Simulation summary

Slip by 1/2[1-10] on (111) in silicon (space group Fd-3m) (shuffle set, normal strain of +3% (positive = tensile), energies as enthalpies at that constant normal stress) was studied in PBEsol on r2SCAN geometries (remark: not checked against measurements), where its unstable stacking fault energy γ_usf with relaxation only normal to the slip plane equals 1528 mJ/m². the bimolecular gas-phase addition step H2 + CrO2Cl2 → Cr(OH)2Cl2 was studied in ωB97X-D3(BJ), where its activation entropy ΔS‡ at 298 K and 1 bar for the singlet pathway from isolated reactants equals -126.2 J/(mol K) and its ZPVE term in the enthalpy barrier for the singlet channel with respect to infinitely separated reactants equals 11.7 kJ mol⁻¹.